r2SCAN+rVV10 run on amorphous Si37B35H28 at 2.081 g/cm³ (remark: a learned potential made the glass) finished: mean Born charge (B) = -0.22 e, mean Born charge (H) = -0.40 e, mean Born charge (Si) = 0.54 e
r2SCAN+rVV10 run on glassy Hf0.5Al0.37Ta0.13O1.88 (remark: a learned potential made the glass) finished: electronic dielectric constant = 3.94, static dielectric constant = 17.1
DFT (r2SCAN) run on glassy hafnium aluminum oxynitride (Al/(Hf+Al) = 0.42, N/(N+O) = 0.39) (remark: a learned potential made the glass) finished: static dielectric constant = 18.885
r2SCAN+rVV10 run on glassy Si0.51Al0.38P0.11O1.86 (remark: a learned potential made the glass) finished: electronic dielectric constant = 2.35, static dielectric constant = 5.04
hybrid DFT (HSE06) run on glassy O-Ta (28.6 at.% Ta, balance O), Ta-site Pt (PtTa), averaged over sites (remark: this method missed its lab check; a learned potential made the glass; often inside a band) finished: vertical level above valence band (charge -1 to -2) = 4.85 eV, vertical level below conduction band (charge -1 to -2) = 0.04 eV
r2SCAN+rVV10 run on glassy silicon strontium oxynitride (Sr/(Si+Sr) = 0.3, N/(N+O) = 0.67) (remark: a learned potential made the glass; this method failed its lab check; its conductivities tend to be low) finished: Allen-Feldman thermal conductivity at 300 K = 0.745 W/(m K), thermal diffusivity at 300 K = 0.394 mm²/s
r2SCAN+rVV10 run on glassy silicon boron zirconium oxynitride (B/(Si+B+Zr) = 0.25, Zr/(Si+B+Zr) = 0.24, N/(N+O) = 0.24) (remark: a learned potential made the glass) finished: density = 3.168 g/cm³, Young's modulus = 96.794 GPa, mean coordination of the cations = 4.217, mean bond length = 1.777 Å, formation energy = -2.512 eV/atom
r2SCAN with HSE06's shift run on glassy Ge0.09Si0.12Te0.6Se0.19 (remark: a learned potential made the glass) finished: refractive index at 1550 nm = 3.716
hybrid DFT (HSE06) run on glassy Al-N (50 at.% N, balance Al), Al-site Sc (ScAl), averaged over sites (remark: this method missed its lab check in oxides; a learned potential made the glass; only 2 of 6 sites gave a value) finished: vertical level above valence band (charge -1 to 0) = 2.74 eV, vertical level below conduction band (charge -1 to 0) = 0.93 eV
r2SCAN+rVV10 run on glassy silicon zirconium lanthanum oxynitride (Zr/(Si+Zr+La) = 0.19, La/(Si+Zr+La) = 0.15, N/(N+O) = 0.16) (remark: a learned potential made the glass; this method failed its lab check; its conductivities tend to be low) finished: Allen-Feldman thermal conductivity (100 K) = 0.372 W/(m K), Allen-Feldman thermal conductivity (150 K) = 0.514 W/(m K), Allen-Feldman thermal conductivity (200 K) = 0.614 W/(m K), Allen-Feldman thermal conductivity (250 K) = 0.688 W/(m K), Allen-Feldman thermal conductivity (400 K) = 0.820 W/(m K), Allen-Feldman thermal conductivity (500 K) = 0.868 W/(m K)
DFT (r2SCAN) run on amorphous Fe74B18Co5Nb2Cu1 (remark: a learned potential made the glass; some cells are partly ordered; this method failed its lab check) finished: vibrational thermal conductivity at 300 K = 0.93 W/(m K)
hybrid DFT (HSE06) run on glassy O-La-Si (18.2 at.% La and 18.2 at.% Si, balance O), La-site Al (AlLa) (remark: this method missed its lab check; a learned potential made the glass; only 3 of 6 sites gave a value) finished: standard deviation over sites of the vertical level above valence band (charge -1 to 0) = 0.41 eV
hybrid DFT (HSE06) run on glassy O-Al-Mg (28.6 at.% Al and 14.3 at.% Mg, balance O), Al-site B (BAl), averaged over sites (remark: this method failed its lab check; a learned potential made the glass; the carrier often lies away from the defect) finished: transition level above valence band (+1/0) = 0.70 eV, transition level below conduction band (+1/0) = 4.48 eV
r2SCAN+rVV10 run on glassy Hf0.53Ti0.25Si0.22O2 (remark: a learned potential made the glass) finished: harmonic heat capacity (500 K) = 0.446 J/(g K), harmonic heat capacity (600 K) = 0.465 J/(g K)
DFT (r2SCAN) run on amorphous Ti37Zr37Hf26 oxide (remark: a learned potential made the glass) finished: static dielectric constant = 24.411
a learned potential run on glassy aluminum silicon yttrium titanium oxynitride (Si/(Al+Si+Y+Ti) = 0.36, Y/(Al+Si+Y+Ti) = 0.15, Ti/(Al+Si+Y+Ti) = 0.07, N/(N+O) = 0.31) finished: density = 3.317 g/cm³, number density = 81.405 atoms/nm³, mean coordination of the cations = 4.577
r2SCAN+rVV10 run on glassy silicon-boron-nitrogen-hydrogen (5 at.% Si, 60 at.% B, 27 at.% N and 8 at.% H, 2.475 g/cm3) (remark: a learned potential made the glass) finished: harmonic heat capacity (500 K) = 1.45 J/(g K), harmonic heat capacity (600 K) = 1.60 J/(g K)
r2SCAN+rVV10 run on a-Al18.2Si14.1B4.8O62.8 (remark: a learned potential made the glass) finished: density = 2.602 g/cm³, Young's modulus = 86.964 GPa, mean coordination of the cations = 4.068, mean bond length = 1.690 Å, formation energy = -2.987 eV/atom
r2SCAN+rVV10 run on glassy Ge0.24Te0.26S0.5 (remark: a learned potential made the glass; its conductivities tend to be high) finished: Cahill-Pohl minimum thermal conductivity at 300 K = 0.27 W/(m K), Cahill-Pohl minimum thermal conductivity at high temperature = 0.28 W/(m K), longitudinal speed of sound = 2.33 km/s, transverse speed of sound = 1.29 km/s
r2SCAN+rVV10 run on glassy Ga0.2Ge0.25As0.06Se0.49 (remark: a learned potential made the glass) finished: electronic dielectric constant = 9.91, static dielectric constant = 17.5
r2SCAN+rVV10 run on glassy Sn0.68Ga0.14Al0.09In0.09O1.84 (remark: a learned potential made the glass) finished: harmonic heat capacity (500 K) = 0.473 J/(g K), harmonic heat capacity (600 K) = 0.490 J/(g K)
r2SCAN+rVV10 run on glassy Hf0.48Sr0.22Al0.2Ba0.1O1.58 (remark: a learned potential made the glass; this method failed its lab check; its conductivities tend to be low) finished: Allen-Feldman thermal conductivity (600 K) = 0.734 W/(m K)
r2SCAN+rVV10 run on glassy As0.26Se0.41S0.33 (remark: a learned potential made the glass; this method failed its lab check; its conductivities tend to be low) finished: Allen-Feldman thermal conductivity at 300 K = 0.149 W/(m K), thermal diffusivity at 300 K = 0.109 mm²/s
r2SCAN+rVV10 run on glassy silicon-carbon-nitrogen-hydrogen (53 at.% Si, 30 at.% C, 7 at.% N and 10 at.% H, 2.502 g/cm3) (remark: a learned potential made the glass; this method failed its lab check; its conductivities tend to be low) finished: Allen-Feldman thermal conductivity at 300 K = 0.949 W/(m K), thermal diffusivity at 300 K = 0.493 mm²/s